DFT results

- Ir3Mn [P2/m, monoclinic]: DFT-r2SCAN volumetric mass density 18.64 g cm⁻³, nearest-neighbor distance averaged over all atoms 2.700 Å, length of lattice vector a 4.661 Å, length of lattice vector b 2.729 Å, c 4.676 Å, lattice angle β of the conventional cell 108.9 deg
- MgPb2Sn2Se5 [R3m]: r2SCAN+rVV10+SOC V/N 26 A^3/atom
- AgBa2Sr2 [P4/mmm, tetragonal]: DFT-r2SCAN formation energy -0.1 eV/atom
- Al2CuPdTa2 [C2/m, monoclinic]: AM05 formation energy -0.4 eV/atom
- ordered Ga0.2Al0.8P [I-4m2, tetragonal]: WC calculated band-gap energy 1.4 eV
- C2InNb4P [P-6m2, hexagonal]: DFT-PBEsol lowest zone-center optical phonon frequency (negative if imaginary) 76.56 cm-1, phonon resistivity ρph perpendicular to c at T = 300 K 20.69 μΩ·cm, c-axis electron-phonon resistivity at 300 K 47.00 μΩ·cm, λ 0.460, electron mean free path (EMFP) at 300 K 5.870 nm
- ordered Ga0.25Al0.75P0.25Sb0.75 [Cm, monoclinic]: DFT-PBEsol electron band mass 0.09 m₀
- NbMoN [Pmn21]: DFT (LDA) V/N 12 A^3/atom
- ordered In0.5Al0.25Ga0.25Se [Cm, monoclinic]: DFT (LDA) harmonic mean of the directional hole effective masses 0.424 m₀
- ordered CdSn0.5Si0.5P2 [I-4, tetragonal]: HISS calculated Eg (direct) 2.373 eV
- Al2Co5Ni [I4/mmm, tetragonal]: DFT-r2SCAN magnetization M 0.9 μB/atom
- Ga6PNSb4 [C222]: DFT-HSE06 mixing energy relative to Ga3NSb2 and Ga3PSb2 in the I-4m2 structure -21.84 meV atom⁻¹